In the lab, WS2 (P63/mmc) shows a band gap of 1.4 eV (bulk, indirect). We ran hybrid DFT (HSE06) on WS2 (space group Pa-3, #205) and found that its calculated band gap is 0.00 eV.